Computed values

Q: What does HSE06//r2SCAN+rVV10 give for the removal of one surface atom as SiCl2(g) on Si(110), each top Si atom capped by one H, after adsorption of 1.6 HCl nm⁻² (1.25 nm² cell) (remark: not checked against measurements; a rebuilt layer, which a real surface needn't reach; an upper bound)?
A: The removal energy (at the easiest site found, with any ligands taken from the surface) is 1.54 eV.